Computed values

With r2SCAN+SOC, we obtain for Ti3CuAl2 (#123) a formation enthalpy of -0.3 eV atom⁻¹.
With r²SCAN, we obtain for Ti2Pt2Ag2InAl (P-4m2) a formation enthalpy of -0.6 eV atom⁻¹.
With PBEsol, we obtain for AlGa3GeSb2Te (#8) (remark: doubtful: the gap is so narrow that the bands may be inverted) a hole eff. mass (directional harmonic avg.) of 0.172 m0.
Calculations on Ti2TaCu6 (#191) with EAM (force field) (remark: without LO-TO splitting) yield a highest-frequency Γ mode without LO–TO splitting of 254 cm^-1.